DFT results

compound & case & theory & remark & result \\
\hline
amorphous oxide with a metal composition of In:Ga:Zn = 2:1:1 & O atom (bonded to 2 In and 1 Ga at 1.81 to 2.19 Å), no defects, quench #7 & r2SCAN meta-GGA & such values missed their lab check; a learned potential made the glass & ¹⁷O quadrupolar coupling constant C_Q 4.69 MHz; electric field gradient asymmetry parameter 0.72 \\
amorphous InGaZnO4 (cooled at 270 K/ps) & O atom (bonded to 2 In and 1 Zn; 2.56 Å from the defect) at interstitial H (charge -1; as a hydroxyl; nearest metals In at 2.5 Å, In at 2.5 Å, In at 2.8 Å, Zn at 2.8 Å and In at 3.0 Å) & LAK on r2SCAN geometries & such values missed their lab check; a learned potential made the glass; metals trap two of the electrons, and in HSE06 such forms are almost never as stable as charge +1 & ¹⁷O quadrupolar coupling constant C_Q -4.25 MHz \\
amorphous oxide with a metal composition of In:Ga:Zn = 4:2:3 & O atom (bonded to 1 In, 2 Ga and 1 Zn; 2.83 Å from the defect) at an O vacancy holding one H (charge +1; as H on metal; the missing O was bonded to 2 In and 1 Ga; nearest metals Ga at 1.6 Å, In at 2.1 Å, In at 2.9 Å, In at 3.1 Å and Ga at 3.2 Å) & r2SCAN meta-GGA & such values missed their lab check; a learned potential made the glass; the sign means little, as η is near 1 & ¹⁷O quadrupolar coupling constant C_Q 3.62 MHz; electric field gradient asymmetry parameter 0.94 \\
amorphous In-Ga oxide (In:Ga = 1:5) & O atom (bonded to 2 In and 2 Ga at 1.86 to 2.36 Å), defect-free, quenched sample 1 & r2SCAN with semicore states & such values missed their lab check; a learned potential made the glass & ¹⁷O quadrupolar coupling constant C_Q -3.21 MHz \\
amorphous oxide with a metal composition of In:Ga:Zn = 1:1:4 & O atom (bonded to 1 In and 3 Zn; 3.12 Å from the defect) at an O vacancy holding one H (charge -1; as H on metal; the missing O was bonded to 1 Ga and 2 Zn; nearest metals Zn at 1.6 Å, Zn at 1.7 Å, Zn at 2.1 Å, Zn at 2.2 Å and Zn at 3.3 Å) & r2SCAN meta-GGA & such values missed their lab check; a learned potential made the glass; it may ionize in a larger cell; metals trap two of the electrons, and in HSE06 such forms are almost never as stable as charge +1; includes a lasting rearrangement of the glass & ¹⁷O quadrupolar coupling constant C_Q -2.58 MHz; electric field gradient asymmetry parameter 0.83 \\
amorphous oxide with a metal composition of In:Ga:Zn = 4:1:1 & O atom (bonded to 2 In and 1 Ga; 3.63 Å from the defect) at an O vacancy holding two H (charge 0; as two H on metals; the missing O was bonded to 4 In; nearest metals In at 2.2 Å, In at 2.2 Å, In at 2.2 Å, In at 2.3 Å and In at 3.7 Å) & LAK on r2SCAN geometries & such values missed their lab check; a learned potential made the glass; includes a lasting rearrangement of the glass & ¹⁷O quadrupolar coupling constant C_Q 4.89 MHz \\
amorphous oxide with a metal composition of In:Ga:Zn = 3:1:2 & O atom (bonded to 2 In and 1 Ga at 1.95 to 2.10 Å), no defects, quench #1 & r2SCAN with semicore states & such values missed their lab check; a learned potential made the glass & ¹⁷O quadrupolar coupling constant C_Q 4.83 MHz \\
amorphous oxide with a metal composition of In:Ga:Zn = 2:2:1 & O atom (bonded to 2 In and 2 Ga at 1.89 to 2.47 Å), no defects, quench #4 & r2SCAN meta-GGA & such values missed their lab check; a learned potential made the glass & ¹⁷O quadrupolar coupling constant C_Q 3.07 MHz; electric field gradient asymmetry parameter 0.12 \\